A sheet of MoSTe was studied in DFT-PBE (remark: doubtful), where its electron affinity χ equals 5.2 eV.
Within DFT-PBE, a sheet of WMoSe4 is found to have an electron affinity χ of 3.8 eV.
Within DFT (LDA), a sheet of GeSe (germanium monoselenide) (under an in-plane biaxial strain of +3%) is found to have an electron affinity χ of 3.8 eV.
A sheet of AsSbSeTe2 was studied in DFT-PBEsol, where its electron affinity χ equals 4.2 eV.
A sheet of SnO (stannous oxide) (uniaxial strain of +3% parallel to the shortest primitive vector) was studied in MS2, where its electron affinity χ equals 2.6 eV.
Within RPBE, a sheet of GaS (+1% uniaxial strain in its plane, at right angles to a shortest lattice vector) is found to have an electron affinity χ of 3.8 eV.
A sheet of LaYGeI2 (under an in-plane biaxial strain of -1.5%) was studied in PW91+SOC (remark: doubtful), where its electron affinity χ equals 4.6 eV.
A sheet of InS (indium(II) sulfide) (in the InSe lattice) was studied in DFT-PBE, where its electron affinity χ equals 3.9 eV.
Within PBE+D3, a sheet of As2Se3 (arsenic(III) selenide) (under an in-plane biaxial strain of +0.8%) is found to have an electron affinity χ of 3.8 eV.
A sheet of ordered MoSe0.5Te1.5 was studied in DFT-PBE (remark: doubtful), where its electron affinity χ equals 4.0 eV.
Within HSEsol, a sheet of Hf2TiSnS8 (+1% uniaxial strain in its plane, at right angles to a shortest lattice vector) is found to have an electron affinity χ of 5.5 eV.
A sheet of Bi2Se2Te was studied in DFT-PBE, where its electron affinity χ equals 4.9 eV.
Within DFT (r2SCAN), a sheet of ZrPtS4 is found to have an electron affinity χ of 5.3 eV.
Within DFT-PBE, a sheet of ordered W0.5Mo0.5S2 is found to have an electron affinity χ of 4.1 eV.
A sheet of Bi3SbTe6 was studied in HSE06+D3(BJ), where its electron affinity χ equals 4.2 eV.
Within DFT (LDA), a sheet of GeInSbTe4 (remark: doubtful) is found to have an electron affinity χ of 5.1 eV.
A sheet of ordered ZrNCl0.5Br0.5 was studied in RPBE (remark: doubtful), where its electron affinity χ equals 4.9 eV.
Within DFT-PBEsol, a sheet of CaCl2 (calcium dichloride) (uniaxial strain of +1.5% in the sheet plane, transverse to the shortest primitive vector) is found to have an electron affinity χ of 2.4 eV.
A sheet of SnSSe was studied in DFT (r2SCAN) (remark: doubtful), where its electron affinity χ equals 5.4 eV.
A sheet of ordered W0.75Mo0.25S2 (uniaxial strain of -2% in the sheet plane, transverse to the shortest primitive vector) was studied in HSE06@PBE, where its electron affinity χ equals 3.5 eV.
Within HSE06@PBE, a sheet of GaSbBr6 (+6% biaxial strain in its plane) is found to have an electron affinity χ of 4.5 eV.
A sheet of Sb4S3Se3 (-1% biaxial strain in its plane) was studied in DFT (r2SCAN) (remark: doubtful), where its electron affinity χ equals 4.4 eV.
A sheet of InTe (indium(II) telluride) was studied in DFT-PBE, where its electron affinity χ equals 4.1 eV.
A sheet of PbTiBr6 (uniaxial strain of +3.2% parallel to the shortest primitive vector) was studied in DFT-PBE, where its electron affinity χ equals 5.1 eV.
Within PBE+D3, a sheet of BiBr3 (bismuth tribromide) is found to have an electron affinity χ of 4.3 eV.
A sheet of ZrPtS2Se2 was studied in DFT-PBEsol, where its electron affinity χ equals 5.0 eV.
Within DFT-PBE, a sheet of ordered W0.5Mo0.5Se0.75S0.25Te (under an in-plane biaxial strain of +1.5%) (remark: doubtful) is found to have an electron affinity χ of 4.4 eV.
A sheet of In2SeS was studied in optB88-vdW, where its electron affinity χ equals 4.6 eV.
Within hybrid DFT (HSE06), a sheet of MoS2 (molybdenum(IV) sulfide) is found to have an electron affinity χ of 4.1 eV.
A sheet of MoSeTe was studied in DFT (r2SCAN), where its electron affinity χ equals 3.9 eV.
A sheet of ordered GeS0.5Se0.5 (under an in-plane biaxial strain of -2%) was studied in WC, where its electron affinity χ equals 3.3 eV.
Within HSE06@PBE, a sheet of ordered W0.5Mo0.5Te2 is found to have an electron affinity χ of 3.3 eV.